{"compound": "Cd1 Mg1 Se1 Te1", "space_group": "R3m, #160", "system": "under an applied pressure of 3 GPa", "method": "PBEsol on HSE06 bands+SOC", "electron mobility (∥ c, 300 K) [cm²/Vs]": 494.9, "μh (300 K, directional average) [cm²/Vs]": 103.0, "basal-plane μp at 300 K [cm²/Vs]": 147.3, "μh along c at 300 K [cm²/Vs]": 14.44}